Calculated properties

DFT-PBEsol predicts that the (110) surface of Ti3Fe2Pd [P4/mmm] (8.1 Å film) has a surface energy of 2.34 J/m2.
hybrid DFT (HSE06) gives As1 Cu1 Mg1(11-20) [P6_3mc, No. 186] (8.2 Å slab) (remark: doubtful: it includes the strain energy of another functional's geometry) a surface energy of 0.83 J/m2.
vdW-DF gives Al3 As3 In2 P2(100) [C2, No. 5] (9.1 Å slab) (remark: doubtful: it includes the strain energy of another functional's geometry) a surface energy of 0.86 J/m2.
PET-OMat-S (machine-learned potential) gives the (11-20) surface of Sc2PBi [P63/mmc] (7.6 Å film) a surface energy of 1.02 J/m2.
HISS predicts that NiAs-type cobaltous sulfide(10-10) (8.6 Å slab) (remark: doubtful: it includes the strain energy of another functional's geometry) has a surface energy of 0.63 J/m2.
DFT-PBEsol gives the (100) surface of Ba2O [P4/nmm] (5.1 Å film) a surface energy of 0.25 J/m2.
PET-OMat-S (machine-learned potential) gives Co1 Ga1 Mo1(100) [I4mm, No. 107] (11.0 Å slab) a surface energy of 2.39 J/m2.
DFT (r2SCAN) gives Co3 Ni3 Ru1(11-20) [R3m, No. 160] (6.3 Å slab) a surface energy of 2.41 J/m2.
DFT-PBEsol predicts that Ag2 Be1 Se4 Sn1(100) [I-4, No. 82] (5.9 Å slab) has a surface energy of 0.52 J/m2.
DFT (r2SCAN) gives Ag1 Bi2 F1 S3(010) [P2_1/m, No. 11] (7.9 Å slab) a surface energy of 0.34 J/m2.
DFT (LDA) predicts that Ag1 Cu2 Ga1 S4(010) [Pmn2_1, No. 31] (12.7 Å slab) (remark: doubtful: it includes the strain energy of another functional's geometry) has a surface energy of 0.67 J/m2.
PET-OMAD-S+D3(BJ) (machine-learned potential) predicts that the (11-20) surface of KScSeTe [R3m] (6.1 Å film) has a surface energy of 0.80 J/m2.
r2SCAN+D3(BJ) predicts that Ag1 Cd1 Ga1 Te3(010) [Cm, No. 8] (6.7 Å slab) has a surface energy of 0.38 J/m2.
PET-OMat-S (machine-learned potential) predicts that the (110) surface of MnPdGa2 [P4/mmm] (5.9 Å film) has a surface energy of 1.06 J/m2.
r2SCAN+SOC gives the (10-10) surface of Zr6CuTe2 [P-62m] (13.1 Å film) (remark: doubtful: it includes the strain energy of another functional's geometry) a surface energy of 1.37 J/m2.
DFT-PBEsol predicts that Ba2 Se3(001) [P-1, No. 2] (19.5 Å slab) has a surface energy of 0.27 J/m2.
PET-OMat-S (machine-learned potential) gives Ga2 Ge1 Mg1 N4(100) [I-42m, No. 121] (6.9 Å slab) a surface energy of 2.86 J/m2.
WC gives Al2 Ga1 V5(100) [I4/mmm, No. 139] (9.1 Å slab) (remark: doubtful: it includes the strain energy of another functional's geometry) a surface energy of 2.10 J/m2.
MACE-MPA-0 (machine-learned potential) gives Au1 Pd1 Sc2(110) [P4/mmm, No. 123] (4.7 Å slab) a surface energy of 0.99 J/m2.
MACE-MPA-0 (machine-learned potential) predicts that B2 Fe4 Nb1(100) [Cmmm, No. 65] (6.7 Å slab) has a surface energy of 2.56 J/m2.
DFT-PBEsol gives Co1 Ga3 Ti2(10-10) [P6_3/mmc, No. 194] (13.0 Å slab) a surface energy of 1.65 J/m2.
DFT-PBEsol predicts that ordered In0.5Ga0.5P(010) [Pmc2_1, No. 26] (13.9 Å slab) has a surface energy of 0.68 J/m2.
HSEsol predicts that the (11-20) surface of Cd2Hg2STe3 [R3m] (9.0 Å film) (remark: doubtful: it includes the strain energy of another functional's geometry) has a surface energy of 0.18 J/m2.
DFT-PBEsol predicts that the (100) surface of CaMnSb2 [P4/nmm] (10.7 Å film) (remark: not the ground state) has a surface energy of 0.82 J/m2.